DFT results

rubidium hexafluorogermanate (space group Cc) by DFT-r2SCAN => density ρ 3.49 g/cm3, cohesive energy 4.01 eV/atom